HSE06 hybrid DFT predicts that the H_{i}–N_{i} pair in 2H-aluminum nitride (charge -1, spin 1/2, about Cs symmetry, nucleus: Al with 5 N at 1.92 to 1.99 Å, 1.94 Å from the atom with the most spin, mean of 2 alike) (remark: this charge is never the stable one; the isotropic part lacks core polarization) has a smallest-magnitude principal value of the ²⁷Al hyperfine tensor of -21.8 MHz, an aluminum-27 A-tensor principal value ranked second by magnitude of -28.0 MHz and a ²⁷Al principal hyperfine constant Aii (largest in magnitude) of -29.7 MHz.